tetragonal Ru2Al3 (space group #139), O_i migration, at the highest saddle for diffusion in three dimensions, O next to 3 Al and 2 Ru
functional: DFT (r2SCAN)
nearest O–Al separation: 1.77 Å
nearest O–Ru separation: 1.98 Å
shortest distance from O to any Al site of the undistorted host lattice: 1.52 Å
jump length λ of the oxygen atom: 3.22 Å

a-In–Ga–Zn–O with cation ratio In:Ga:Zn = 3:2:1, O atom (bonded to 2 In and 1 Ga; 3.23 Å from the defect) at an O vacancy (charge +2; the missing O was bonded to 2 In and 1 Ga; nearest metals In at 2.0 Å, In at 2.4 Å, Ga at 2.6 Å, Ga at 3.0 Å and Ga at 3.4 Å)
functional: DFT (r2SCAN)
remark: not checked against measurements; a learned potential made the glass; without the cell's charged background, about 0.2 eV higher per unit of positive charge; with the core hole its sign may differ
initial-state ΔBE(O 1s) vs. the O mean in the defect-free film: -0.35 eV
initial-state ΔBE(O 1s) vs. the same atom without the defect: 0.07 eV

amorphous SiOCN with 11% H (modelled as Si40O40N18C10H14), reaction Si-N + HF → Si-F + H-N of one molecule with one Si-N bond, at one 1.73 Å bond picked for a low transition state, with the attacked Si bonded to 3 O and 1 N, and the leaving N to 1 H and 2 Si at angles of 116° and 116° to the bond
functional: rev-vdW-DF2 on r2SCAN+rVV10 geometries
remark: the same calculation in r2SCAN+rVV10 missed its lab check on reaction energies; the glass is a bond-switching model
reaction energy ΔE referenced to the isolated molecule and the bare glass, negative if favorable: -0.42 eV

CO2 adsorbed on the Ir(111)(2×2)-O surface with O in fcc hollows at 1/4 ML, coverage 0.98 per nm², intact
functional: r2SCAN+rVV10
remark: not checked against measurements
binding energy to the surface (negative if bound): -0.35 eV

low-cristobalite SiO2 (101) facet terminated by single silanols at 4.9/nm², O atom (in C6H20HfLaN3O2; bonded to Hf and La) of the adsorbed product of the step La-O-H* + Hf(NMe2)4 → La-O-Hf(NMe2)3* + HNMe2 (earlier: LaCp3 binds at O-H and loses Cp as CpH, then H2O replaces the grafted group's Cp with OH, releasing CpH (twice)), coverage 0.61 per nm²
functional: r2SCAN+rVV10
remark: the product may have lower forms
length of the O–Hf bond: 1.88 Å
length of the O–La bond: 2.24 Å
height above the topmost non-hydrogen atom of the adsorbate-free surface: 0.5 Å

a-In-Zn-O (cation ratio In:Zn = 1:2), O atom (bonded to 2 In and 1 Zn; 3.61 Å from the defect) at an O vacancy holding one H (charge -1; as H on metal; the missing O was bonded to 4 In; nearest metals In at 1.9 Å, In at 2.2 Å, In at 2.3 Å, In at 2.7 Å and Zn at 2.9 Å)
functional: DFT (r2SCAN)
remark: such values missed their lab check; a learned potential made the glass; it may ionize in a larger cell; metals trap two of the electrons, and in HSE06 such forms are almost never as stable as charge +1; the sign means little, as η is near 1
¹⁷O NMR quadrupolar coupling parameter C_Q: 4.65 MHz
asymmetry parameter of the nuclear quadrupole interaction: 0.96

gas-phase reaction Sc(acac)3 → Sc(CH3C(O)CHCO)(acac)2 + CH3, acac: acetylacetonate
functional: PBE0-D3(BJ)
remark: not checked against measurements
reaction enthalpy at 298 K: 377.7 kJ/mol
ΔrS(298 K, 1 bar): 182 J/(mol K)

corundum (alumina), vacancy–F defect pair (Vac_Al–F_O), charge 0, spin 1, about C1 symmetry, nucleus: O with 3 Al at 1.87 to 1.94 Å, with the most spin, mean of 2 alike
functional: r2SCAN on HSE06 geometries
remark: in a test radical the isotropic part was over 25% off the all-electron value
¹⁷O isotropic hyperfine coupling constant: -45.2 MHz
anisotropic ¹⁷O hyperfine coupling constant b (A∥ = a + 2b): -55.4 MHz